formula	space group	case	lab value	functional	remark	result
HfNbMo2S8	P-6m2	-	-	rev-vdW-DF2	-	D(E) averaged from about 0.4 eV below to about 0.4 eV above EF 0.289 states/eV per atom
triclinic ZrTeSe	P1, triclinic	P1 atomic arrangement with 67% mixed pairs	-	GGA-PBEsol	-	D(E) averaged from about 0.4 eV below to about 0.4 eV above EF 0.334 states/eV per atom; energy relative to the Cm ordering 1.757 meV atom⁻¹
monoclinic Sn4S2OSe3Te2	Pm, monoclinic	-	-	LDA	-	D(E) averaged from about 0.4 eV below to about 0.4 eV above EF 0.252 states/eV per atom
tetragonal cerium disilicide (CeSi2)	I41/amd, tetragonal	-	-	HSE	-	D(E) averaged from about 0.4 eV below to about 0.4 eV above EF 0.931 states/eV per atom
triclinic AgSb2Br12	P-1, triclinic	(001) biaxial strain, ε∥ = +2.4%, ε⊥ = 0	-	rVV10	-	D(E) averaged from about 0.4 eV below to about 0.4 eV above EF 0.644 states/eV per atom; strain energy Es 4.192 meV atom⁻¹; average in-plane stress (tensile positive) 0.843 GPa
cubic LuV4Cu3O12	Im-3, cubic	-	-	GGA-PBEsol	-	D(E) averaged from about 0.4 eV below to about 0.4 eV above EF 0.386 states/eV per atom; spin polarization ratio near the Fermi energy 15.87 %; maximum site-projected spin moment 0.196 Bohr magnetons
orthorhombic Cr2CN	Ama2, orthorhombic	-	-	OFR2	-	D(E) averaged from about 0.4 eV below to about 0.4 eV above EF 0.525 states/eV per atom; energy relative to the P-6m2 ordering 7.006 meV atom⁻¹
tetragonal HfZrTi6Mn4	I4/mmm, tetragonal	under 5 GPa	-	HSE	doubtful: the average over energy may be far from the value at the Fermi level itself, and can even change the other way	D(E) averaged from about 0.4 eV below to about 0.4 eV above EF 0.598 states/eV per atom
tetragonal Zr2CoIn8	P4/mmm, tetragonal	-	-	GGA-PBEsol	-	D(E) averaged from about 0.4 eV below to about 0.4 eV above EF 0.455 states/eV per atom
trigonal NiAgB2Br8	P-3m1, trigonal	-	-	r²SCAN	doubtful: the average over energy may be far from the value at the Fermi level itself, and can even change the other way	D(E) averaged from about 0.4 eV below to about 0.4 eV above EF 0.234 states/eV per atom
trigonal TiMo3S6Te2	P3m1, trigonal	-	-	LDA	-	D(E) averaged from about 0.4 eV below to about 0.4 eV above EF 0.233 states/eV per atom
rhombohedral V3CoNi3Si5	R3m, rhombohedral	-	-	GGA-PBEsol	-	D(E) averaged from about 0.4 eV below to about 0.4 eV above EF 0.551 states/eV per atom; spin polarization ratio near the Fermi energy 1.12 %; maximum site-projected spin moment 0.402 Bohr magnetons
Sr3Sc2HfO9	P-3m1	-	-	vdW-DF2	-	D(E) averaged from about 0.4 eV below to about 0.4 eV above EF 0.752 states/eV per atom
ThMn2Si2	I4/mmm	spins 120° spiral	ThMn2Si2 (tetragonal, I4/mmm): ordered moment = 1.75 μB (for Mn)	r²SCAN	-	D(E) averaged from about 0.4 eV below to about 0.4 eV above EF 0.470 states/eV per atom; maximum site-projected spin moment 2.235 Bohr magnetons
WAs	Cmcm	-3% biaxial strain in the (001) plane	-	TM	-	D(E) averaged from about 0.4 eV below to about 0.4 eV above EF 0.586 states/eV per atom
In5Ga3As8	C2/m	-	-	HSE12s	doubtful	D(E) averaged from about 0.4 eV below to about 0.4 eV above EF 0.400 states/eV per atom